Computed values

When the CH2C(C)C(CH3)CO + O → CHC(C)C(CH3)CO + OH reaction with all species adsorbed on Ru(10-15) is calculated with harmonic transition-state theory on r²SCAN+rVV10//rev-vdW-DF2 (remark: the same calculation in rev-vdW-DF2 missed its lab check on barriers; the barrier may be far too high, as the path may not begin at the reactant's lowest pose), the log10 of the forward rate constant in s⁻¹ (200 °C, per site at unit coverages) is -7.2, the log10 of the forward rate constant in s⁻¹ (300 °C, per site at unit coverages) is -3.6, the log10 of the forward rate constant in s⁻¹ (400 °C, per site at unit coverages) is -1.2 and the log10 of the backward rate constant in s⁻¹ (300 °C, per site at unit coverages) is 0.8.